{"compound": "HfZrO4", "space_group": "Pc", "system": "Sc on Hf's site next to Ti on Hf's site, polar orthorhombic phase, Hf and Zr in alternate (001) planes, charge 0, spin 1/2, about C1 symmetry, nucleus: O with 1 Ti at 1.86 Å, 1 Zr at 2.26 Å and 1 Hf at 2.41 Å, 2.4 Å from the atom with the most spin", "method": "DD-PBE0 on HSE06 geometries", "remark": "a lower, rearranged state exists", "¹⁷O hyperfine coupling (Axx + Ayy + Azz)/3 [MHz]": -24.3, "uniaxial hyperfine constant b of the oxygen-17 nucleus (A∥ = a + 2b) [MHz]": -28.8, "Voronoi spin population of the atom [electrons]": 0.176}
{"compound": "monoclinic HfO2", "space_group": "P21/c", "system": "pair made of Mg incorporated on the Hf sublattice and C incorporated on the O sublattice, charge -1, spin 1/2, on the O site with 3 Hf at a mean 2.08 Å, about C1 symmetry, nucleus: O with 1 C at 1.39 Å, 1 Mg at 2.12 Å and 2 Hf at 2.22 to 2.72 Å, 1.39 Å from the atom with the most spin", "method": "r²SCAN on HSE06 geometries", "remark": "this charge is never the stable one; in a test radical the isotropic part was over 25% off the all-electron value", "¹⁷O hyperfine coupling (Axx + Ayy + Azz)/3 [MHz]": -25.8, "uniaxial hyperfine constant b of the oxygen-17 nucleus (A∥ = a + 2b) [MHz]": -17.0}
{"compound": "β-Ga2O3", "space_group": "C2/m", "system": "pair made of Si incorporated on the Ga sublattice and Mg incorporated on the Ga sublattice, charge +1, spin 1/2, on the Ga site with 4 O at a mean 1.84 Å and the Ga site with 6 O at a mean 2.00 Å, about C1 symmetry, nucleus: O with 2 Ga at 1.92 to 2.09 Å and 1 Mg at 2.14 Å, with the most spin", "method": "HSE06", "¹⁷O hyperfine coupling (Axx + Ayy + Azz)/3 [MHz]": -51.9, "uniaxial hyperfine constant b of the oxygen-17 nucleus (A∥ = a + 2b) [MHz]": -130, "e²qQ/h for ¹⁷O [MHz]": -14.2, "quadrupole asymmetry parameter": 0.39, "Voronoi spin population of the atom [electrons]": 0.882, "PAW-sphere s spin population of the atom [electrons]": 0.013}
{"compound": "m-ZrO2", "system": "pair made of a missing O atom and Cl incorporated on the O sublattice, charge +2, spin 1/2, on the O site with 3 Zr at a mean 2.09 Å and the O site with 3 Zr at a mean 2.09 Å, about C1 symmetry, nucleus: O with 4 Zr at 2.08 to 2.33 Å, 5.63 Å from the atom with the most spin", "method": "HSE06", "¹⁷O hyperfine coupling (Axx + Ayy + Azz)/3 [MHz]": -7.67, "uniaxial hyperfine constant b of the oxygen-17 nucleus (A∥ = a + 2b) [MHz]": -1.06, "e²qQ/h for ¹⁷O [MHz]": 0.95, "quadrupole asymmetry parameter": 0.44, "Voronoi spin population of the atom [electrons]": 0.008, "PAW-sphere s spin population of the atom [electrons]": 0.001}
{"compound": "hafnon (HfSiO4)", "system": "Cu incorporated on the Hf sublattice, charge 0, spin 3/2, about Cs symmetry, nucleus: O with 1 Si at 1.64 Å, 1 Cu at 2.02 Å and 1 Hf at 2.27 Å, 2.02 Å from the atom with the most spin", "method": "DD-PBE0 on HSE06 geometries", "remark": "a lower, rearranged state exists; the ground state is unsure", "¹⁷O hyperfine coupling (Axx + Ayy + Azz)/3 [MHz]": -25.4, "uniaxial hyperfine constant b of the oxygen-17 nucleus (A∥ = a + 2b) [MHz]": -5.18, "e²qQ/h for ¹⁷O [MHz]": 5.18, "Voronoi spin population of the atom [electrons]": 0.116}
{"compound": "alpha-Al2O3", "space_group": "R-3c", "system": "Ru on Al's site, charge -2, spin 1/2, about C1 symmetry, nucleus: O with 3 Al at 1.79 to 1.95 Å and 1 Ru at 2.14 Å, 2.14 Å from the atom with the most spin, mean of 2 alike", "method": "PBEsol on HSE06 geometries", "remark": "this charge is never the stable one", "¹⁷O hyperfine coupling (Axx + Ayy + Azz)/3 [MHz]": -3.70, "uniaxial hyperfine constant b of the oxygen-17 nucleus (A∥ = a + 2b) [MHz]": -1.56, "e²qQ/h for ¹⁷O [MHz]": 2.22, "Voronoi spin population of the atom [electrons]": 0.006}
{"compound": "ZrSiO4", "space_group": "I41/amd", "system": "La incorporated on the Zr sublattice, charge +1, spin 1, about C1 symmetry, nucleus: O with 1 Si at 1.66 Å and 2 Zr at 2.23 to 2.29 Å, 5.67 Å from the atom with the most spin", "method": "HSE06", "remark": "the defect's images may have set the spin's place", "¹⁷O hyperfine coupling (Axx + Ayy + Azz)/3 [MHz]": -22.6, "uniaxial hyperfine constant b of the oxygen-17 nucleus (A∥ = a + 2b) [MHz]": -28.7, "Voronoi spin population of the atom [electrons]": 0.350, "PAW-sphere s spin population of the atom [electrons]": 0.008, "atomic p spin population ρp (PAW sphere) [electrons]": 0.301}
{"compound": "alpha-quartz SiO2", "space_group": "P3221", "system": "pair made of Hf incorporated on the Si sublattice and Hf incorporated on the Si sublattice, charge +1, spin 1/2, about C1 symmetry, nucleus: O with 1 Si at 1.62 Å and 1 Hf at 1.93 Å, 2.47 Å from the atom with the most spin", "method": "HSE06", "¹⁷O hyperfine coupling (Axx + Ayy + Azz)/3 [MHz]": -20.5, "uniaxial hyperfine constant b of the oxygen-17 nucleus (A∥ = a + 2b) [MHz]": -12.6, "e²qQ/h for ¹⁷O [MHz]": -2.66, "quadrupole asymmetry parameter": 0.11, "Voronoi spin population of the atom [electrons]": 0.070, "PAW-sphere s spin population of the atom [electrons]": 0.003}
{"compound": "hexagonal La2O3", "space_group": "P-3m1", "system": "Fe on La's site, charge +2, spin 7/2, about Cs symmetry, nucleus: O with 1 Fe at 1.91 Å and 3 La at 2.61 to 2.85 Å, 1.91 Å from the atom with the most spin", "method": "r²SCAN on HSE06 geometries", "remark": "in a test radical the isotropic part was over 25% off the all-electron value", "¹⁷O hyperfine coupling (Axx + Ayy + Azz)/3 [MHz]": -16.2, "uniaxial hyperfine constant b of the oxygen-17 nucleus (A∥ = a + 2b) [MHz]": 2.55}